compound; space group; theory; result
HfZr3Pd2; P4mm; r²SCAN; mean density of states in a window of roughly ±0.2 eV centred on E_F 0.637 states/eV per atom
Sc3BiS2Te4; R3m; rVV10; formation enthalpy -1.07 eV/atom